RbMn2I5 [C2]
functional: r2SCAN meta-GGA
net spin moment: 0.00 Bohr magnetons per atom

Ba2Cu4Th3S10 [Fmm2]
functional: HSE06 hybrid DFT
theoretical electronic band gap: 1.63 eV

K2TaO3F [I4mm]
functional: r2SCAN meta-GGA
G: 42 GPa
Young's modulus of elasticity: 108 GPa

thallium tantalum fluoride (TlTaF6) [R-3, rhombohedral]
functional: r2SCAN meta-GGA
energy above the convex hull of competing phases: 27 meV/atom